Relaxed structures from a DFT study of Mg on Si's site at the 90° Shockley partial in Si (Fd-3m)

They can include metastable forms and reference structures, such as a clean host or a free molecule. Learned potentials proposed many of the starting structures, and made any amorphous part.

The defect in the dipole's cell (MgSi575, charge -2), relaxed in r2SCAN:
576
Lattice="18.8433 -18.9121 -0.0004 21.0148 18.9121 -0.0003 0 0 15.3992" pbc="T T T"
Si 16.444 -13.009 0.034
Si 23.08 -12.995 0.039
Si 18.658 -12.213 0.03
Si 25.252 -12.16 0.034
Si 11.924 -9.859 0.021
Si 7.472 -6.657 0.043
Si 9.703 -5.788 0.038
Si 30.695 3.371 0.035
Si 30.701 5.787 0.034
Si 32.939 6.652 0.033
Si 28.493 9.856 0.022
Si 15.161 12.171 0.031
Si 21.749 12.211 0.032
Si 17.335 13.003 0.036
Si 23.964 12.999 0.041
Si 21 -16.154 0.091
Si 16.515 -15.375 0.073
Si 9.694 -3.372 0.061
Si 31.763 -2.872 0.095
Si 5.062 -2.747 0.1
Si 35.3 2.719 0.059
Si 8.647 2.897 0.123
Si 4.334 3.565 0.095
Si 17.233 15.355 0.081
Si 23.865 15.359 0.082
Si 19.416 16.154 0.086
Si 37.939 -0.406 0.166
Si 2.475 0.4 0.181
Si 35.654 0.37 0.171
Si 4.734 -0.391 0.252
Si 9.092 0.619 0.525
Si 31.254 -0.617 0.557
Si 11.361 0.629 1.418
Si 29 -0.612 1.48
Si 15.746 -0.397 1.689
Si 24.629 0.406 1.743
Si 26.365 -5.93 1.85
Si 26.423 -3.593 1.817
Si 13.148 -3.475 1.818
Si 19.897 -3.545 1.83
Si 28.635 -2.905 1.803
Si 15.45 -2.742 1.816
Si 22.131 -2.74 1.826
Si 22.385 -0.388 1.781
Si 18.01 0.391 1.754
Si 18.288 2.74 1.813
Si 24.961 2.751 1.832
Si 11.776 2.91 1.78
Si 20.524 3.547 1.827
Si 27.261 3.49 1.84
Si 13.991 3.597 1.8
Si 14.052 5.935 1.841
Si 15.289 -9.848 1.919
Si 21.943 -9.849 1.914
Si 28.52 -9.797 1.865
Si 17.52 -9.061 1.91
Si 10.811 -9.028 1.947
Si 24.138 -9.042 1.906
Si 30.735 -6.784 1.865
Si 17.556 -6.697 1.871
Si 24.161 -6.699 1.869
Si 13.083 -5.856 1.872
Si 19.788 -5.905 1.866
Si 20.631 5.907 1.864
Si 27.331 5.867 1.886
Si 16.259 6.702 1.864
Si 22.865 6.697 1.874
Si 9.685 6.799 1.859
Si 16.279 9.046 1.904
Si 22.897 9.061 1.912
Si 11.903 9.812 1.867
Si 25.128 9.847 1.924
Si 18.475 9.853 1.912
Si 17.682 -16.149 2
Si 19.88 -15.356 2.007
Si 13.083 -13.036 1.963
Si 19.779 -13 1.961
Si 15.308 -12.22 1.951
Si 21.977 -12.203 1.957
Si 10.825 -6.622 1.951
Si 32.911 -5.968 1.96
Si 6.315 -5.884 1.972
Si 32.838 -3.632 2.018
Si 6.242 -3.512 2.01
Si 34.975 -2.756 2.016
Si 8.464 -2.648 2.021
Si 31.954 2.613 1.975
Si 5.437 2.768 2.029
Si 34.162 3.501 1.985
Si 7.566 3.66 2.036
Si 7.507 5.992 1.964
Si 29.592 6.628 1.951
Si 29.605 9.033 1.95
Si 18.435 12.208 1.953
Si 25.103 12.218 1.959
Si 20.634 13 1.964
Si 20.527 15.355 2.005
Si 22.724 16.152 2.015
Si 1.402 -0.4 2.099
Si 34.59 -0.407 2.146
Si 39.006 0.403 2.085
Si 5.809 0.422 2.198
Si 8.087 -0.31 2.382
Si 32.289 0.278 2.413
Si 12.375 -0.304 3.414
Si 28.037 0.307 3.481
Si 25.743 -0.397 3.623
Si 14.67 0.405 3.589
Si 16.55 -3.542 3.749
Si 25.423 -2.744 3.736
Si 12.024 -2.646 3.735
Si 19.074 -0.402 3.695
Si 21.323 0.407 3.709
Si 14.997 2.749 3.717
Si 28.393 2.654 3.75
Si 17.221 3.534 3.742
Si 10.773 3.758 3.731
Si 18.635 -9.846 3.841
Si 25.226 -9.825 3.836
Si 14.165 -9.053 3.839
Si 20.85 -9.052 3.834
Si 27.422 -9.048 3.794
Si 14.195 -6.671 3.801
Si 20.883 -6.693 3.796
Si 27.425 -6.728 3.779
Si 29.644 -6.047 3.781
Si 16.45 -5.905 3.791
Si 23.098 -5.889 3.79
Si 29.644 -3.741 3.752
Si 23.201 -3.532 3.754
Si 18.811 -2.754 3.751
Si 21.604 2.759 3.754
Si 23.865 3.549 3.761
Si 17.325 5.89 3.782
Si 23.968 5.912 3.799
Si 10.779 6.063 3.772
Si 12.998 6.742 3.772
Si 19.539 6.696 3.793
Si 26.222 6.681 3.813
Si 13 9.062 3.794
Si 19.57 9.055 3.831
Si 26.251 9.061 3.848
Si 15.197 9.84 3.832
Si 21.786 9.848 3.842
Si 21.005 -16.152 3.938
Si 16.547 -15.358 3.921
Si 16.449 -12.997 3.883
Si 23.081 -12.993 3.888
Si 18.664 -12.207 3.88
Si 25.254 -12.159 3.883
Si 11.925 -9.856 3.87
Si 7.47 -6.651 3.892
Si 9.703 -5.786 3.888
Si 9.694 -3.37 3.91
Si 5.064 -2.747 3.948
Si 35.348 2.753 3.925
Si 30.734 3.358 3.879
Si 4.338 3.567 3.943
Si 30.714 5.781 3.881
Si 32.943 6.656 3.882
Si 28.49 9.865 3.871
Si 15.162 12.176 3.879
Si 21.752 12.208 3.881
Si 17.337 13.005 3.883
Si 23.967 12.998 3.889
Si 17.231 15.358 3.933
Si 23.868 15.358 3.93
Si 19.411 16.161 3.936
Si 31.773 -2.881 3.978
Si 37.933 -0.393 4.016
Si 2.491 0.404 4.021
Si 8.646 2.897 3.974
Si 4.744 -0.391 4.096
Si 35.665 0.394 4.055
Si 31.315 -0.609 4.426
Si 9.09 0.619 4.376
Si 29.059 -0.618 5.336
Si 11.359 0.628 5.269
Si 15.742 -0.396 5.542
Si 22.42 -0.387 5.62
Si 18.003 0.393 5.612
Si 24.685 0.4 5.577
Si 11.775 2.91 5.63
Si 28.521 -9.796 5.716
Si 30.738 -6.781 5.718
Si 17.559 -6.693 5.721
Si 24.166 -6.694 5.72
Si 13.083 -5.854 5.721
Si 19.792 -5.902 5.717
Si 26.372 -5.925 5.701
Si 26.434 -3.587 5.669
Si 13.148 -3.473 5.668
Si 19.903 -3.542 5.68
Si 28.648 -2.902 5.661
Si 15.448 -2.742 5.667
Si 22.139 -2.737 5.676
Si 18.284 2.743 5.667
Si 24.975 2.749 5.677
Si 20.519 3.548 5.682
Si 27.276 3.481 5.683
Si 13.99 3.597 5.651
Si 14.052 5.936 5.693
Si 20.629 5.908 5.717
Si 27.338 5.863 5.729
Si 16.26 6.699 5.709
Si 22.863 6.7 5.728
Si 9.685 6.8 5.709
Si 16.281 9.042 5.747
Si 11.904 9.815 5.717
Si 13.086 -13.022 5.813
Si 19.785 -12.994 5.811
Si 15.314 -12.213 5.803
Si 21.982 -12.199 5.806
Si 15.292 -9.842 5.769
Si 21.947 -9.845 5.764
Si 17.524 -9.056 5.761
Si 10.812 -9.024 5.796
Si 24.143 -9.038 5.757
Si 10.825 -6.62 5.8
Si 32.918 -5.977 5.816
Si 6.314 -5.883 5.823
Si 34.174 3.517 5.842
Si 7.507 5.992 5.815
Si 29.595 6.638 5.789
Si 29.605 9.04 5.793
Si 22.895 9.063 5.765
Si 25.127 9.849 5.777
Si 18.476 9.853 5.759
Si 18.438 12.208 5.8
Si 25.102 12.22 5.812
Si 20.637 13.001 5.809
Si 17.695 -16.142 5.853
Si 19.89 -15.35 5.855
Si 32.852 -3.644 5.891
Si 6.241 -3.511 5.862
Si 34.984 -2.757 5.872
Si 8.463 -2.647 5.872
Si 1.424 -0.398 5.933
Si 39.039 0.411 5.918
Si 31.953 2.647 5.853
Si 5.437 2.769 5.88
Si 7.566 3.661 5.886
Si 20.532 15.357 5.851
Si 22.729 16.151 5.86
Si 34.616 -0.406 6.021
Si 5.805 0.422 6.05
Si 8.084 -0.31 6.235
Si 32.327 0.311 6.276
Si 12.372 -0.304 7.265
Si 28.079 0.309 7.347
Si 14.665 0.405 7.44
Si 19.089 -0.401 7.54
Si 25.777 -0.395 7.477
Si 27.425 -9.043 7.644
Si 20.889 -6.688 7.646
Si 27.433 -6.723 7.63
Si 29.652 -6.037 7.635
Si 16.453 -5.901 7.641
Si 23.104 -5.884 7.64
Si 29.663 -3.73 7.612
Si 16.553 -3.539 7.598
Si 23.212 -3.527 7.604
Si 18.816 -2.752 7.601
Si 25.436 -2.739 7.59
Si 12.023 -2.646 7.585
Si 21.348 0.405 7.552
Si 14.996 2.749 7.567
Si 28.408 2.662 7.598
Si 21.61 2.757 7.601
Si 17.218 3.539 7.593
Si 23.872 3.542 7.607
Si 10.773 3.759 7.582
Si 17.322 5.896 7.634
Si 23.972 5.906 7.647
Si 10.779 6.064 7.622
Si 12.996 6.746 7.623
Si 19.537 6.7 7.644
Si 12.999 9.068 7.647
Si 16.458 -12.986 7.734
Si 23.082 -12.992 7.739
Si 18.672 -12.2 7.73
Si 25.254 -12.157 7.733
Si 11.929 -9.847 7.719
Si 18.64 -9.84 7.691
Si 25.228 -9.822 7.687
Si 14.168 -9.046 7.69
Si 20.854 -9.047 7.684
Si 7.471 -6.653 7.742
Si 14.198 -6.666 7.651
Si 9.703 -5.786 7.738
Si 30.736 3.415 7.728
Si 30.713 5.814 7.722
Si 26.228 6.673 7.661
Si 32.951 6.668 7.734
Si 19.568 9.058 7.682
Si 26.253 9.055 7.696
Si 15.202 9.826 7.677
Si 21.783 9.852 7.694
Si 28.492 9.861 7.72
Si 15.173 12.154 7.725
Si 21.749 12.213 7.732
Si 17.342 13 7.731
Si 23.964 13.001 7.741
Si 21.004 -16.152 7.791
Si 16.556 -15.346 7.771
Si 9.693 -3.371 7.76
Si 31.796 -2.873 7.844
Si 5.062 -2.746 7.8
Si 37.987 -0.39 7.844
Si 35.364 2.761 7.775
Si 8.646 2.898 7.824
Si 4.337 3.567 7.794
Si 17.242 15.352 7.785
Si 23.865 15.361 7.783
Si 19.42 16.159 7.781
Si 2.477 0.402 7.878
Si 35.754 0.412 7.876
Si 4.735 -0.39 7.95
Si 9.09 0.619 8.226
Si 31.39 -0.59 8.308
Si 11.358 0.629 9.12
Si 29.118 -0.611 9.207
Si 15.744 -0.396 9.388
Si 24.71 0.394 9.433
Si 26.452 -3.581 9.52
Si 13.148 -3.473 9.518
Si 19.908 -3.539 9.529
Si 28.667 -2.892 9.523
Si 15.449 -2.742 9.516
Si 22.145 -2.734 9.525
Si 22.436 -0.386 9.47
Si 18.006 0.394 9.454
Si 18.286 2.743 9.514
Si 24.98 2.744 9.524
Si 11.775 2.91 9.481
Si 20.522 3.548 9.528
Si 27.279 3.471 9.534
Si 13.989 3.597 9.5
Si 14.051 5.936 9.541
Si 15.3 -9.83 9.619
Si 21.948 -9.844 9.614
Si 28.521 -9.793 9.567
Si 10.811 -9.022 9.645
Si 17.53 -9.048 9.611
Si 24.144 -9.035 9.607
Si 30.737 -6.765 9.58
Si 17.564 -6.687 9.571
Si 24.172 -6.691 9.569
Si 13.083 -5.854 9.572
Si 19.797 -5.897 9.566
Si 26.377 -5.919 9.552
Si 31.985 2.685 9.641
Si 20.63 5.908 9.564
Si 27.34 5.855 9.58
Si 29.595 6.636 9.644
Si 16.258 6.704 9.564
Si 22.864 6.698 9.574
Si 9.685 6.802 9.559
Si 16.278 9.048 9.605
Si 29.605 9.038 9.645
Si 22.896 9.062 9.612
Si 11.901 9.827 9.571
Si 25.128 9.848 9.624
Si 18.475 9.854 9.612
Si 17.689 -16.144 9.708
Si 19.886 -15.352 9.708
Si 13.105 -13.002 9.663
Si 19.783 -12.995 9.662
Si 15.326 -12.196 9.653
Si 21.981 -12.199 9.658
Si 10.824 -6.619 9.65
Si 32.931 -5.991 9.651
Si 6.315 -5.885 9.673
Si 32.862 -3.674 9.75
Si 6.241 -3.513 9.712
Si 34.98 -2.749 9.703
Si 8.463 -2.648 9.722
Si 5.436 2.769 9.73
Si 34.186 3.546 9.684
Si 7.565 3.662 9.736
Si 7.507 5.994 9.665
Si 18.435 12.208 9.654
Si 25.102 12.219 9.66
Si 20.633 13.005 9.663
Si 20.526 15.361 9.707
Si 22.725 16.153 9.715
Si 1.408 -0.397 9.799
Si 34.689 -0.382 9.793
Si 39.014 0.407 9.791
Si 5.804 0.422 9.9
Si 8.084 -0.311 10.084
Si 32.484 0.402 10.072
Si 12.374 -0.304 11.115
Si 25.822 -0.405 11.327
Si 28.149 0.272 11.259
Si 14.668 0.405 11.288
Si 16.553 -3.539 11.447
Si 18.815 -2.752 11.448
Si 25.441 -2.743 11.44
Si 12.023 -2.646 11.435
Si 19.084 -0.401 11.384
Si 21.34 0.405 11.39
Si 28.407 2.637 11.443
Si 14.997 2.749 11.416
Si 21.611 2.757 11.448
Si 17.22 3.538 11.442
Si 10.772 3.758 11.431
Si 18.638 -9.843 11.541
Si 25.229 -9.82 11.536
Si 14.167 -9.048 11.54
Si 20.852 -9.049 11.534
Si 27.425 -9.036 11.493
Si 14.197 -6.668 11.501
Si 20.889 -6.69 11.495
Si 27.44 -6.714 11.481
Si 29.647 -5.989 11.489
Si 16.452 -5.902 11.491
Si 23.103 -5.886 11.489
Si 29.706 -3.673 11.48
Si 23.216 -3.528 11.452
Si 30.726 3.377 11.539
Si 23.874 3.543 11.452
Si 17.323 5.895 11.483
Si 23.972 5.907 11.494
Si 10.778 6.064 11.471
Si 12.997 6.744 11.471
Si 19.538 6.699 11.494
Si 26.226 6.674 11.507
Si 12.999 9.065 11.493
Si 19.568 9.058 11.532
Si 26.253 9.056 11.544
Si 15.197 9.839 11.536
Si 21.784 9.85 11.542
Si 21.003 -16.152 11.642
Si 16.544 -15.357 11.625
Si 16.452 -12.994 11.586
Si 23.082 -12.991 11.589
Si 18.666 -12.205 11.582
Si 25.254 -12.155 11.583
Si 11.926 -9.847 11.568
Si 7.471 -6.655 11.593
Si 9.703 -5.787 11.589
Si 9.693 -3.371 11.611
Si 31.82 -2.762 11.614
Si 5.063 -2.748 11.649
Si 35.343 2.756 11.625
Si 4.336 3.567 11.644
Si 30.718 5.792 11.571
Si 32.945 6.67 11.577
Si 28.492 9.859 11.572
Si 15.16 12.172 11.587
Si 21.75 12.21 11.581
Si 17.333 13.007 11.581
Si 23.965 12.999 11.59
Si 17.228 15.36 11.626
Si 23.866 15.359 11.633
Si 19.408 16.162 11.64
Si 37.939 -0.39 11.726
Si 2.482 0.403 11.729
Si 35.68 0.399 11.748
Si 8.646 2.897 11.673
Si 4.737 -0.391 11.8
Si 9.089 0.618 12.076
Mg 31.576 -0.256 12.428
Si 11.359 0.628 12.969
Si 29.089 -0.553 13.242
Si 15.745 -0.397 13.238
Si 22.422 -0.388 13.305
Si 18.008 0.393 13.303
Si 24.687 0.393 13.254
Si 11.776 2.91 13.33
Si 13.99 3.597 13.349
Si 28.519 -9.796 13.414
Si 30.731 -6.779 13.411
Si 17.56 -6.693 13.421
Si 24.166 -6.696 13.419
Si 13.083 -5.855 13.422
Si 19.792 -5.902 13.415
Si 26.368 -5.922 13.4
Si 26.451 -3.588 13.372
Si 13.148 -3.474 13.368
Si 19.904 -3.542 13.376
Si 28.644 -2.844 13.372
Si 15.449 -2.742 13.365
Si 22.14 -2.738 13.37
Si 18.287 2.742 13.363
Si 24.978 2.742 13.369
Si 20.524 3.547 13.376
Si 27.278 3.476 13.371
Si 14.052 5.936 13.39
Si 20.631 5.907 13.414
Si 27.338 5.857 13.425
Si 16.259 6.703 13.413
Si 22.865 6.698 13.424
Si 9.684 6.8 13.408
Si 11.899 9.817 13.415
Si 13.085 -13.013 13.504
Si 19.781 -12.999 13.513
Si 15.313 -12.213 13.505
Si 21.978 -12.202 13.508
Si 15.292 -9.842 13.47
Si 21.945 -9.848 13.464
Si 17.523 -9.056 13.461
Si 10.812 -9.028 13.497
Si 24.139 -9.039 13.456
Si 10.825 -6.622 13.501
Si 32.907 -5.968 13.519
Si 6.315 -5.885 13.524
Si 32.813 -3.64 13.526
Si 31.922 2.66 13.527
Si 34.152 3.528 13.529
Si 7.506 5.992 13.514
Si 29.597 6.624 13.49
Si 16.278 9.047 13.455
Si 29.607 9.029 13.496
Si 22.896 9.062 13.462
Si 25.128 9.847 13.474
Si 18.474 9.857 13.461
Si 18.433 12.212 13.501
Si 25.102 12.219 13.51
Si 20.634 13.001 13.51
Si 17.683 -16.148 13.563
Si 19.88 -15.355 13.558
Si 6.241 -3.513 13.562
Si 34.959 -2.786 13.565
Si 8.463 -2.648 13.572
Si 1.408 -0.399 13.644
Si 39.017 0.405 13.643
Si 5.435 2.768 13.58
Si 7.564 3.66 13.586
Si 20.528 15.355 13.553
Si 22.725 16.152 13.564
Si 34.565 -0.445 13.664
Si 5.803 0.421 13.751
Si 8.083 -0.311 13.935
Si 32.714 0.771 14.683
Si 12.376 -0.305 14.964
Si 27.918 0.323 15.068
Si 14.669 0.405 15.137
Si 19.086 -0.402 15.234
Si 25.675 -0.397 15.207
Si 21.342 0.404 15.239
Si 27.42 -9.049 15.343
Si 20.881 -6.696 15.345
Si 27.424 -6.731 15.327
Si 29.641 -6.049 15.331
Si 16.45 -5.905 15.34
Si 23.093 -5.892 15.338
Si 29.637 -3.746 15.296
Si 16.552 -3.541 15.296
Si 23.197 -3.536 15.303
Si 18.815 -2.754 15.297
Si 25.415 -2.749 15.283
Si 12.024 -2.647 15.284
Si 14.998 2.749 15.266
Si 28.361 2.657 15.309
Si 21.612 2.756 15.297
Si 17.221 3.537 15.292
Si 23.874 3.542 15.3
Si 10.773 3.759 15.281
Si 17.324 5.894 15.333
Si 23.972 5.906 15.343
Si 10.779 6.064 15.32
Si 12.997 6.744 15.32
Si 19.539 6.699 15.343
Si 12.999 9.065 15.34
Si 18.633 -9.851 15.39
Si 25.224 -9.827 15.385
Si 14.163 -9.054 15.39
Si 20.847 -9.055 15.383
Si 14.195 -6.672 15.351
Si 26.227 6.673 15.356
Si 19.568 9.058 15.381
Si 26.253 9.055 15.394
Si 15.197 9.838 15.385
Si 21.784 9.85 15.392
